Calculated properties

Within HSE06, orthorhombic CaHfO3 in Pnma is found to have a calculated VBM–CBM gap of 6.16 eV.
Within r2SCAN, YRhSi in Pnma is found to have a cell volume per atom of 18.0 Å^3/atom.